Simulation summary

At the r²SCAN level, SrCaMg4Ag2 [Pmm2] shows an atomic volume of 26.1 Å³ per atom.